First-principles data

In$_2$Se$_3$ in Pc by r²SCAN → energy of formation -0.67 eV/atom; vs experiment: In2Se3 (SOL-A): formation enthalpy = -78 kcal/mol, or -0.676 eV/atom (298 K)
Sr$_3$Lu$_4$O$_9$ in R32 by r²SCAN → volume 15.3 Å³/atom
NiZnGa$_4$ in P4/mmm by GGA-PBEsol → volume 15.5 Å³/atom
BiFeO$_3$ in Cc by HSE06 → energy of formation -1.43 eV/atom
Mg4RhPd in I422, spin-orbit: if heavy by phonons alone in r2SCAN, at 300 K → phonon-limited resistivity at 300 K in r2SCAN, with any correction for spin-orbit coupling 5.54 μΩ cm, mean free path of electrons at 300 K in r2SCAN, with any correction for spin-orbit coupling 23.6 nm
Fe$_3$RuB$_{16}$ in P2/m by r²SCAN → shear modulus 190 GPa, Young's modulus 464 GPa
Sc$_{19}$Zr$_8$N$_{26}$ in Fm-3m by r²SCAN → volume 11.8 Å³/atom
Mg$_2$InB$_2$ in R-3m by r2SCAN+rVV10 → calculated band gap 0.00 eV